DFT results

DFT (r2SCAN) predicts that tetragonal CsRh2Cd4 (P4/mmm) has a spin polarisation of the current, negative for the minority spin of 0.0 %, a lowest plasma frequency of any direction of 2.27 eV, a highest plasma frequency of any direction of 3.85 eV, a resistivity times mean free path of 24.0 10⁻¹⁶ Ω m², a resistivity times mean free path, along the best axis of 19.9 10⁻¹⁶ Ω m² and a resistivity times mean free path, along the worst axis of 41.2 10⁻¹⁶ Ω m².